Calculated properties

Formula; Symmetry; Method; Remark; Magnetic moment per atom [μB per atom]
LaVI5O16; P2_1/c; BEEF-vdW; -; 0.04
huntite-type gadolinium ferroborate; -; r2SCAN+D3; in its own antiferromagnetic order; 0.00